hexagonal barium titanate [P63/mmc], Ti_i defect by r²SCAN with HSE06 band edges (remark: further charges may be stable; The perfect crystal gains by a distortion that a defect or a carrier set off in another calculation, so it is probably unstable at 0 K, and these numbers are for the undistorted form) → no-phonon line energy for hole trapping by the defect in charge state +3 2.46 eV, E_rel (h⁺ capture at q = +3) 0.59 eV, mean phonon energy of the q → q + 1 hole-capture transition with q = +3 69 meV, Huang–Rhys factor S (lower bound, hole capture, q = +3) 8.5, classical hole capture barrier (q = +3) 1.49 eV, peak photon energy emitted if hole capture by the +3 charge state is radiative 1.87 eV
alpha-C2SH (Ca2SiO5H2), (100)-oriented surface, H-terminated, with O, O (out of SiO), Si (out of SiO), Ca, O, OH and O beneath by r2SCAN → γ_surf 0.8 J/m^2
Cu2SiSe2.25S0.75 [Cc], statistically disordered mixed crystal by r2SCAN → mixing energy 6.2 meV atom⁻¹, regular-solution interaction parameter 0.067 eV per shared site, ρ_calc 4.99 g/cm³, unit-cell volume increase over the Vegard value -0.1 %
barium cadmium tantalate (Ba3CdTa2O9) [P-3m1], Ba_Cd defect by DD-RSH-CAM → transition level ε(2+/0) measured from the VBM 2.10 eV, transition level ε(2+/0) measured down from the CBM 4.19 eV
MoSi2-type AlAu2 (110) surface [I4/mmm], AlAu2-terminated, with AlAu2 beneath by r2SCAN → Δz of surface Au (positive away from the slab center) 0.08 Å, Δz of surface Al (positive away from the slab center) 0.00 Å
GdY15O24 [C2], (001) surface, ending in YO3 over 2 Y, from the bulk band edges by r2SCAN → EA 0.5 eV
SnHgCuAgTe4 (001) surface [I-4], terminated by a half layer of Te, with AgCu beneath and, on the other side, terminated by a half layer of Te, with HgSn beneath by r²SCAN+rVV10 → mean surface energy γ 0.55 J/m^2, average isotropic surface stress (positive = tensile) 0.4 N/m
CsNO2 [P3121], Cs vacancy by r²SCAN with HSE06 band edges (remark: further charges may be stable) → zero-phonon line for electron capture in charge state 0 2.35 eV, relaxation energy for electron capture in charge state 0 1.56 eV, avg. phonon energy (e⁻ capture at q = 0) 116 meV, classical electron capture barrier for charge state 0 0.10 eV
BaGa2O7B2 (01-12) surface [R32], terminated by O (out of OB), with B (out of OB) and O beneath, from the bulk band edges by r2SCAN → EA 3.4 eV
Fe2Co2Ge [R-3m], (10-11) surface, ending in half a plane of Ge over Fe by r2SCAN → work function Φ 4.5 eV
Ti6Si2P (10-10) surface [P-62m], Ti-terminated, with Si beneath by r2SCAN → Δz of surface Ti (positive away from the slab center) -0.21 Å
europium palladium hydride Eu2PdH4 [Pnma], (001)-oriented surface, EuPdH-terminated, with H beneath, from the bulk band edges by HSE06 → ionization potential (IP) 3.3 eV
M-type gadolinium tantalate, V_Ta^{×} defect, Ta-rich by r2SCAN → E_f (unrelaxed) 19.18 eV, Δμ_tot 1 μB
pyrochlore lutetium stannate, H_i defect, in the growth that favours it most by r²SCAN with HSE06 band edges → formation energy with the Fermi level at midgap 0.78 eV
nickel hydrazinium sulfate (Ni(N2H5)2(SO4)2) [P-1], (010)-oriented surface, H-terminated, with O beneath by r²SCAN+U+rVV10 → Δz of surface H (positive away from the slab center) -0.34 Å
cadmium zinc sulfide CdZnS2 [Pna21], hole self-trapping by r2SCAN (remark: no self-trapped carrier was found) → polaron binding energy 0.00 eV